CrNi3Te4 (P-43m), neutral Cr vacancy, 32-atom cell
functional: DFT (PBEsol)
density of states within about 0.4 eV of the Fermi level: 0.664 states/eV per atom
spin polarisation near the Fermi level: 1.33 %
net spin moment of the cell: 1.592 μB
largest spin moment on one atom: 0.800 μB

Ga3Al5N4P4 (Pm), Ge substituting for Ga (next to 3 N and 1 P), 1 in 6
functional: GAM
remark: doubtful: the cell isn't fully relaxed
computed gap between filled and empty levels: 0.000 eV

PtNi3 (#139), (100) facet, d_slab = 9.0 Å
functional: HSE06 hybrid DFT
remark: doubtful: the cells may be in different spin or electronic states, so their differences needn't come from the stated change
net magnetic moment: 0.79 μB/atom

Ba2CdAsBi (#36), (110) facet, d_slab = 13.7 Å
functional: r2SCAN meta-GGA
surface energy: 0.63 J/m2

W3MoN4 (#31)
functional: PBEsol+DMFT
largest lasting moment of a d shell in the paramagnet: 0.125 μB
largest instantaneous moment of a d shell: 1.704 μB
mass enhancement of the quasiparticles: 1.043

Pd2Au (C2/c), (001) surface, 9.2 Å film
functional: DFT (PBEsol)
computed band gap: 0.00 eV

Ni5B3 (#69), Pt replacing Ni (4-fold site), on 1 of 20 sublattice sites
functional: r2SCAN meta-GGA
substitution energy: 1.25 eV

TiSe2 (#12), Ta replacing Ti, on 1 of 12 sublattice sites
functional: HSE06+D3(BJ)
remark: doubtful: it includes the strain energy of another functional's geometry
substitution energy: 1.19 eV